First-principles data

| Compound | Theory | Remark | log10 of the upper-bound first-order rate constant (s⁻¹) in the high-pressure limit at 200 °C | log10 of the upper-bound first-order rate constant (s⁻¹) in the high-pressure limit at 300 °C | log10 of the upper-bound first-order rate constant (s⁻¹) in the high-pressure limit at 400 °C |
|---|---|---|---|---|---|
| gas-phase reaction Cr(PF3)5 → Cr(PF3)4 + PF3 | a collision-limit estimate on ωB97M(2)//PBE0-D3(BJ) | not checked against measurements | -2.3 | 1.3 | 3.8 |
| gas-phase reaction NCl → N + Cl | a collision-limit estimate on ωB97M-V//PBE0-D3(BJ) | not checked against measurements; unsure, as CCSD(T) disagrees | -15.6 | -10.2 | -6.4 |